With LDA, we obtain for the (11-20) face of HgGaSbTe (R3m, rhombohedral) (thickness t = 11.1 Å) a VBM depth below vacuum of 5.0 eV.

With MS1, we obtain for the (100) surface of SnGe4Si (I-4m2) (8.2 Å film, hydrogen-capped) a VBM depth below vacuum of 4.5 eV.

Calculations on the (11-20) surface of HgGeS (P3m1) (10.7 Å film) with LDA yield a VBM depth below vacuum of 5.5 eV.

Calculations on the (110) surface of MgGeN2 (I-42d) (8.3 Å film) with PBEsol yield a VBM depth below vacuum of 5.4 eV.

With LDA, we obtain for a free-standing 2D crystal of Li2HfBr6 (P-31m, trigonal) (layer number N = 1) a VBM depth below vacuum of 7.5 eV.

Calculations on the (100) surface of SrZnO2 (Pnma) (8.7 Å film) with HSE06 yield a VBM depth below vacuum of 5.9 eV.

Calculations on the (010) face of CdHgSe2 (Cm, monoclinic) (thickness t = 6.5 Å) with HSE06 yield a VBM depth below vacuum of 5.9 eV.

Calculations on the (100) face of SrIn2I4 (C2/m, monoclinic) (thickness t = 12.2 Å) with HSE06 yield a VBM depth below vacuum of 6.1 eV.

With PBEsol, we obtain for the (10-10) surface of Zn6Se5Te (P31m) (12.1 Å film) a VBM depth below vacuum of 5.6 eV.

Calculations on the (100) surface of BiCoO3 (Pnma) (10.9 Å film) with PBEsol yield a VBM depth below vacuum of 4.7 eV.

Calculations on the (11-20) face of YTlSeTe (P-6m2, hexagonal) (thickness t = 10.5 Å) with PBEsol yield a VBM depth below vacuum of 4.3 eV.

Calculations on the (010) surface of Pb4CdS5 (Immm) (11.7 Å film) with vdW-DF3-opt1 yield a VBM depth below vacuum of 4.6 eV.